DFT results

Pt2Mo-type Ni2Mo, -1.5% isotropic strain within the (001) plane; HSE06 hybrid DFT; average volume per atom 11.7 A^3/atom
monoclinic AuAgCs4PAs [Cm, #8]; MS1; formation energy from the elements -0.45 eV per atom